First-principles data

compound; symmetry; system; method; remark; result
monoclinic Ti5TaC3; C2/m, No. 12; -; r²SCAN; -; "density ρ 6.34 g/cc; crystal binding energy relative to isolated atoms 6.74 eV/atom; Fermi-level density of states 0.53 per eV per atom"
CuNbO3; C2/m; -; r²SCAN; -; "density ρ 4.93 g/cc; formation energy ΔEcp relative to the most competing phases 32 meV per atom; crystal binding energy relative to isolated atoms 5.91 eV/atom"
CuMgInTe3; Cm; -; the study of doping limits (r²SCAN+rVV10, against HSE06's band edges); -; "EC − EF at the n-type doping limit 0.51 eV; VBM-referenced Fermi energy at the hole-doping limit 0.24 eV"
B2 VFe(110); -; spin-paired calculation; r²SCAN; -; surface energy per unit area 2.29 J/m²
Fe2GeO4; Fd-3m; -; r²SCAN+U, under hydrostatic pressure; -; hydrostatic bulk modulus 187 GPa
orthorhombic Hf24Ge15Bi; Imm2, No. 44; -; r²SCAN; -; "modulus of rigidity (G) 91 GPa; Young's modulus (Y) 225 GPa"
rhombohedral TmBiTe3; R3m, No. 160; -; r²SCAN+U+rVV10; -; "layer exfoliation energy 22.5 meV/Å²; E_exf (no vdW term) 8 meV/Å²"
cubic ordered Sr0.25Ca0.75O(100); Pm-3m, No. 221; -; r²SCAN+rVV10; from the mean of two faces 0.8 eV apart; "CBM depth below vacuum (semi-local functional) 0.15 eV; semilocal IP 4.00 eV"
monoclinic RbCr3O8(001); C2/m, No. 12; -; HSE06, as a correction to r²SCAN+rVV10; -; "ionization energy (HSE06) 5.73 eV; EA (HSE06, most stable surface) 2.65 eV"
WC-type ZrS(10-11); -; -; RPBE; -; RPBE adsorption energy of O -2.91 eV
orthorhombic BiGaO3; Pnma, No. 62; -; r²SCAN+U+rVV10; -; "modulus of rigidity (G) 81 GPa; Young's modulus (Y) 213 GPa"
monoclinic La28Pd11Pt; Cm, No. 8; -; r²SCAN; the magnetic order is undecided; "largest atomic magnetic moment 0.11 Bohr magnetons; spontaneous magnetization 0.00 T; absolute DOS spin polarization at EF 0.00 %"